DFT results

gaseous TaI3 by ωB97M-V//PBE0-D3(BJ) → ground-state spin multiplicity, M = 2S + 1 3
amorphous In-Zn oxide (In:Zn = 1:1), O atom (bonded to 2 In and 3 Zn; 3.11 Å from the defect) at an O vacancy holding one H (charge +1; as H on metal; the missing O was bonded to 3 In and 1 Zn; nearest metals In at 2.0 Å, In at 2.3 Å, In at 2.5 Å, Zn at 2.6 Å and Zn at 2.6 Å) by r2SCAN (remark: such values missed their lab check; a learned potential made the glass) → ¹⁷O C_Q 0.70 MHz, EFG asymmetry parameter η 0.65
yttrium monosilicide (YSi) (space group Cmcm) by RPBE + defect scattering theory (remark: not checked against measurements; it's magnetic in only some functionals) → residual resistivity per at.% excess Y in the dilute limit, with Si vacancies as the compensating defect 139 μΩ cm
Al (space group Fm-3m), Si-F pair (Si on Al's site and F off-centre on a vacant Al site), 108-site supercell, 4.11 Å apart, on lattice sites 2.82 Å apart, sharing no host neighbours, F beside 3 Al by PBEsol on rescaled r²SCAN geometries (remark: the same calculation in r2SCAN missed its lab check on indium's pairs in Cu and Ag; takes r2SCAN's k-mesh correction, which is too large for this functional; may include binding to the vacancy beside F) → binding energy (positive for attraction) 0.045 eV
AlSc (space group Pm-3m), oxygen at an interstitial site (O(i)), O2 partial pressure of 1 bar, provided no compound precipitates by r²SCAN+rVV10 on rescaled r²SCAN geometries (remark: not checked against measurements; beyond the dilute limit, so only a formal value) → log10 of the equilibrium concentration of dissolved O in atoms per host atom at 100 °C 63.6, log10 of the equilibrium concentration of dissolved O in atoms per host atom at 400 °C 33.3, log10 of the equilibrium concentration of dissolved O in atoms per host atom at 800 °C 19.3
amorphous In-Ga-Zn-O (In:Ga:Zn = 1:1:2), O atom (bonded to 3 In and 1 Zn at 1.88 to 2.48 Å), defect-free, melt-quenched sample 2 by r2SCAN (remark: such values missed their lab check; a learned potential made the glass) → ¹⁷O C_Q 3.91 MHz, EFG asymmetry parameter η 0.47
amorphous In-Ga-Zn oxide (In:Ga:Zn = 10:1:1), O atom (bonded to 4 In; 2.74 Å from the defect) at an O vacancy (charge 0; the missing O was bonded to 3 In; nearest metals In at 2.0 Å, In at 2.1 Å, In at 2.3 Å, In at 2.9 Å and Zn at 3.2 Å) by r2SCAN (remark: not checked against measurements; a learned potential made the glass; it may ionize in a larger cell; with the core hole its sign may differ) → initial-state contribution to the O 1s binding energy shift from the average over O atoms in the defect-free film 0.20 eV, initial-state contribution to the O 1s binding energy shift, referenced to the same atom with no defect present 0.02 eV
silyl-transfer reaction Rh(CH2CHCH2)3 + SiH4 → Rh(CH2CHCH2)2(SiH3) + CH3CHCH2 in the gas phase by ωB97M-V//ωB97X-D3(BJ) (remark: not checked against measurements; part of the path wasn't followed, so the barrier may be higher) → singlet TS enthalpy relative to isolated reactants (T = 298 K) 53.9 kJ/mol
β-Si3N4(0001) with 6.0 NH2 and 6.0 NH per nm², reaction N-Hf(NEtMe)3* + N2H4 → N-Hf(NEtMe)2(NHNH2)* + HNEtMe (co-reactant's ligand exchange; following N-H* + Hf(NEtMe)4 → N-Hf(NEtMe)3* + HNEtMe; the grafted Hf is bonded to one NH and one NH2 of the surface), 1.50 nm² cell by transition-state theory on r²SCAN+rVV10 (remark: this method missed its lab check on barriers; a higher saddle may lie on the way) → log10(k/s⁻¹) from the adsorbed state at 100 °C 0.5, log10(k/s⁻¹) from the adsorbed state at 200 °C 3.2, log10(k/s⁻¹) from the adsorbed state at 300 °C 4.9, log10(k/s⁻¹) from the adsorbed state at 400 °C 6.2
dissociation of MnI3 into MnI2 and I in the gas phase by CCSD(T)//ωB97X-D3(BJ) (remark: not checked against measurements) → D_0 0.67 eV
Si–Si bond cleavage in SiH2(SiH3)-SiH3 (a cluster model of silicon) via acid hydrolysis with aqueous H3O⁺, reactants plus 3 explicit H2O, etchant conc. 1 M, direct non-adduct route by ωB97M-V/SMD//B3LYP-D4 (remark: this method missed its lab check; the change with temperature is unreliable; probably too high, as the hydronium must stay beside the bond) → free energy of activation ΔG_act (80 °C, max. rise from reactants or any prior minimum) 188.8 kJ/mol, log10(k_Eyring/s⁻¹) per bond at 80 °C with 1 mol/L etchant -15.1, free energy of activation ΔG_act (160 °C, max. rise from reactants or any prior minimum) 203.9 kJ/mol, log10(k_Eyring/s⁻¹) per bond at 160 °C with 1 mol/L etchant -11.6
bare Mo(110), Mo(CO)6 adsorbed on a full inhibitor layer of HCOOH (bound by HCOOH → CHO2* + ½ H2; 7.2 per nm²), 1.54 nm² cell, gas at 10 Pa by transition-state theory on rev-vdW-DF2//r²SCAN+rVV10 (remark: not checked against measurements; with estimated vibrations) → log10(equilibrium coverage) of the molecularly adsorbed species at 250 °C, as a fraction of sites and with reactions neglected -10.4
otherwise H-covered Si(001)-2×1, reaction Ge2H6(g) → GeH3* + GeH3* (dissociative adsorption; GeH3 goes to the Si atom and GeH3 to the Sb atom) at the two atoms of one dimer (bare Si and bare Sb), 2.36 nm² cell by r²SCAN+rVV10 (remark: other bonds change too; the surface rearranged as it relaxed) → zero-point correction to the activation barrier, from the start of the path -0.06 eV, zero-point vibrational contribution to the energy of the activated complex, relative to the separated reactants -0.05 eV, zero-point energy correction to the reaction energy from the separated reactants to the product 0.00 eV
gas-phase dissociation RuCpH(CO) → RuH(CO) + Cp by r²SCAN-D4//ωB97X-D3(BJ) (remark: not checked against measurements) → D_0 3.64 eV
O3 on a-SiO2 with 2.1 Me3SiO and 2.1 OH per nm², coverage 0.69 per nm², reacted: CH3O3 (with CH3 from the surface, on Si) by ωB97M-V//r²SCAN+rVV10 (remark: not checked against measurements; one small patch, and a learned potential made the glass; the surface is metastable, as it has a lower form; other products may be lower) → reactive chemisorption energy, gas-phase reference (negative = exothermic) -3.38 eV
gas-phase reaction WO2HCl → WO2 + HCl by r²SCAN-D4//PBE0-D3(BJ) (remark: not checked against measurements) → enthalpy change of the reaction at 298 K 383.3 kJ/mol
c-boron arsenide, magnesium dopant on a boron site (Mg(B)), q = -1, defect density 1×10²⁰ cm⁻³, without phonon-carrier scattering by r²SCAN + T-matrix and Boltzmann transport (remark: this method missed its lab check on dopants that give free carriers) → average rate of phonon scattering by defects at 1.5 THz 0.64 ns⁻¹, average rate of phonon scattering by defects at 2 THz 2.5 ns⁻¹, average rate of phonon scattering by defects at 3 THz 92 ns⁻¹, average rate of phonon scattering by defects at 4 THz 110 ns⁻¹, average rate of phonon scattering by defects at 6 THz 79 ns⁻¹, average rate of phonon scattering by defects at 8 THz 57 ns⁻¹
polar Pca2₁ ZrO2 containing Ga on 12.5% of cation sites together with compensating O-site vacancies on 3.12% of O sites, film orientation (111), +2% biaxial strain, Zr28Ga4O62 simulation cell, one quasi-random structure by PBEsol (remark: not checked against measurements; the polar phase is strongly distorted) → unit-cell dimension a 5.278 Å, b-axis lattice constant 5.049 Å, c 5.125 Å
ruthenium (Ru) (space group P63/mmc), uniaxial deformation normal to the (10-10) planes, Poisson effect suppressed by r2SCAN → elastic strain energy per atom under a tensile strain of 1.2% 3.4 meV atom⁻¹, elastic strain energy per atom under a tensile strain of 3% 20.7 meV atom⁻¹, elastic strain energy per atom under a tensile strain of 6% 77.4 meV atom⁻¹, elastic strain energy per atom under a tensile strain of 9% 161.0 meV atom⁻¹, elastic strain energy per atom under a tensile strain of 12% 263.8 meV atom⁻¹
gas-phase DI channel e⁻ + RuHCl → 2e⁻ + RuCl⁺ + H by CCSD(T)//ωB97X-D3(BJ) (remark: not checked against measurements; a ground state's spin is unsure) → thermodynamic energy threshold E_thr at 0 K 10.64 eV
titanium diboride (TiB2) (space group P6/mmm), neutral boron monovacancy (V(B)), μ_B taken from the elemental phase by r²SCAN+rVV10 on rescaled r²SCAN geometries (remark: not checked against measurements) → defect formation enthalpy ΔHf 3.29 eV
the reaction HCN* → CH* + N* on Al-terminated RuAl(100) by r²SCAN+rVV10//rev-vdW-DF2 (remark: the same calculation in rev-vdW-DF2 missed its lab check) → activation barrier relative to the adsorbed reactant 1.76 eV, Ea,app (from the gas-phase reactant) 0.11 eV
interstitial H in amorphous In-Ga-Zn oxide (In:Ga:Zn = 1:1:4), 156-atom sample no. 4, Fermi level at the conduction band minimum, against ½H2 by DD-PBE0 (remark: a learned potential made the glass; the activation energy is too high, to judge by measurements) → E_f + Em (lowest formation energy, long-range migration barrier), q = +1 0.70 eV
the gas-phase dissociative electron attachment e⁻ + Mo(C2Me2)(CO)4 → Mo(C2Me2)(CO)3⁻ + CO, C2Me2: 2-butyne by ωB97M-V//ωB97X-D3(BJ) (remark: not checked against measurements) → thermodynamic energy threshold E_thr at 0 K -0.08 eV